First-principles data

## α-Pt2Si(112)/cubic ZnSe(110)
r²SCAN+rVV10 with HSE06 band edges results
remark: this method failed a lab check: a barrier's change between two metals on one substrate
electron Schottky barrier: 1.00 eV
hole Schottky barrier: 1.35 eV

## CaTiO3(001)–Pd(111) interface
r²SCAN+rVV10 with HSE06 band edges results
electron Schottky barrier: 0.84 eV

## P63/mmc TaS2(0001) on Fd-3m C(111)
r²SCAN+rVV10 with HSE06 band edges results
remark: this method failed a lab check: a barrier's change between two metals on one substrate
electron Schottky barrier: 3.32 eV
hole Schottky barrier: 1.98 eV

## Pm-3m PrB6(111) on R-3c TeO3(0001)
r²SCAN+rVV10 with HSE06 band edges results
remark: this method failed a lab check: a barrier's change between two metals on one substrate; 4f levels left out
electron Schottky barrier: 0.18 eV
hole Schottky barrier: 2.96 eV

## I4/m Nb5Se4(110) on P21/c HfO2(10-1)
r²SCAN+rVV10 with HSE06 band edges results
remark: this method failed a lab check: a barrier's change between two metals on one substrate
electron Schottky barrier: 1.85 eV
hole Schottky barrier: 3.82 eV

## tetragonal CoSn2(110)/orthorhombic Ca2Si(001)
r²SCAN+rVV10 with HSE06 band edges results
remark: this method failed a lab check: a barrier's change between two metals on one substrate
electron Schottky barrier: 0.40 eV
hole Schottky barrier: 0.28 eV

## anti-ThCr2Si2-type Gd2BiO2(101)/hexagonal CdS(10-10)
r²SCAN+rVV10 with HSE06 band edges results
remark: this method failed a lab check: a barrier's change between two metals on one substrate; 4f levels left out
electron Schottky barrier: 0.11 eV
hole Schottky barrier: 2.08 eV

## interface between VH2 and 4H-SiC(0001)
r²SCAN with HSE06 band edges results
remark: this method failed its lab check
electron Schottky barrier: 0.52 eV
hole Schottky barrier: 2.62 eV

## orthorhombic Nb2B3(010)/tetragonal NaMgAs(001)
r²SCAN+rVV10 with HSE06 band edges results
remark: this method failed a lab check: a barrier's change between two metals on one substrate
electron Schottky barrier: -0.19 eV
hole Schottky barrier: 1.95 eV

## aluminum replacing silicon at the interface between NiSi(212) and Si(001), 1.69×10¹⁴ cm⁻²
r2SCAN results
remark: a nearly equal site gives another shift; an idealized interface; this method failed its lab check
n-type Schottky barrier Φ_Bn: 0.62 eV
barrier height for hole injection from the contact: 0.16 eV

## Pnnm CrB4(001) on Pnma NdBO3(011)
r²SCAN+rVV10 with HSE06 band edges results
remark: this method failed a lab check: a barrier's change between two metals on one substrate; 4f levels left out
electron Schottky barrier: 3.67 eV
hole Schottky barrier: 2.75 eV

## LaScO3(001)–Ru(0001) interface
r²SCAN+rVV10 with HSE06 band edges results
electron Schottky barrier: 2.28 eV